compound & case & theory & remark & log10 of the net rate per site in s⁻¹ at 150 °C, for this reaction in the absence of competing ones & log10 of the net rate per site in s⁻¹ at 250 °C, for this reaction in the absence of competing ones & log10 of the net rate per site in s⁻¹ at 350 °C, for this reaction in the absence of competing ones \\
\hline
amorphous SiO$_{2}$ film surface with an areal OH density of 4.1/nm² & reaction O-H* + Ru(EtCp)2 → O-Ru(EtCp)* + EtCpH (Ru(EtCp)2 = bis(ethylcyclopentadienyl)ruthenium) at a full inhibitor layer of acetylacetone (enol) (bound by Hacac → C5H7O2* + H*; 0.7 per nm²), 1.45 nm² surface unit cell, gas-phase pressure of 10 Pa & transition-state theory on HSE06-D3(BJ)//r²SCAN+rVV10 & not checked against measurements; one patch of a glass that a learned potential made; the product can fall back, so it assumes a further step that takes 1 s; the slab has a lower form; with estimated vibrations & -16.7 & -16.2 & -13.7 \\